First-principles data

* N2S3ClF (P2_1): r2SCAN+D4 formation energy -0.1 eV/atom
* FrSrSb (Pnma): hybrid DFT (HSE06) calculated band gap 1.9 eV
* LiSbF6 (R-3): DFT (r2SCAN) density 3.96 g/cm³, energy above competing phases -151 meV/atom, cohesive energy 3.92 eV/atom
* W2NiB2 (Immm): DFT (r2SCAN) magnetic moment 0.0 μB/atom
* Li2SrAs2 (I4/mmm): HSEsol formation energy -1.0 eV/atom
* Sr3Mo2O5I2 (I4/mmm): DFT (r2SCAN) density 5.52 g/cm³, energy above competing phases 155 meV/atom, cohesive energy 5.02 eV/atom
* Ca3VN3 (Cmcm): DFT (r2SCAN) formation energy -1.3 eV/atom
* Rh2ZrAl (Fm-3m): DFT (r2SCAN) volume 16 Å³/atom
* CaRh2IrB2 (Cmmm): DFT (r2SCAN) density 9.72 g/cm³, cohesive energy 6.09 eV/atom, states at Fermi level 0.16 per eV per atom
* Ni7O8 (P2/m): r2SCAN+U (remark: the magnetic order is undecided) magnetic moment 0.3 μB/atom
* Cs3VS4 (Cmc2_1): DFT-PBE formation energy -1.2 eV/atom
* laitakarite (Bi4Se3): hybrid DFT (HSE06) calculated band gap 0.0 eV
* Fe3SbAs2O12 (P2/c): r2SCAN+U volume 10 Å³/atom
* Ga3MoO6 (R-3): r2SCAN+U volume 10 Å³/atom
* UPd4Au (F-43m): DFT-PBE volume 18 Å³/atom
* Mg2RhH6 (Fm-3m): DFT (r2SCAN) formation energy -0.3 eV/atom